C on O's site in a stack of amorphous HfO2 between Ru(0001) electrodes, 1.3 Å from the electrode's outer plane at interface 1, at a site bonded to 3 Hf + 1 Ru, 10.5×10¹³ per cm² by DFT (PBEsol) (remark: one site in one model; the defect moves or rebonds away from this site; includes another atom's leaving its site) -> Bader electron transfer from the defect to the electrode -0.01, Bader partial charge of C -1.05 e
Lu- and Ta-codoped o-ZrO2 (Pca2₁), Lu at 3.12% and Ta at 3.12% of the cation sublattice, mechanically free, single Zr30LuTaO64 SQS, monodomain, long axis as 1, polarization as 3, sign of P taken from the fluorite reference by DFT-LDA (remark: not checked against measurements) -> piezoelectric tensor component e33 -1.75 C m⁻², piezoelectric tensor component e31 -1.26 C m⁻², piezoelectric tensor component e32 -1.68 C m⁻², piezoelectric tensor component e15 -0.19 C m⁻², piezoelectric tensor component e24 0.78 C m⁻²